Simulation summary

| Crystal | Symmetry | Theory | Enthalpy of formation [eV per atom] |
|---|---|---|---|
| GeSiN2 | P3m1 | r2SCAN+rVV10 | -0.38 |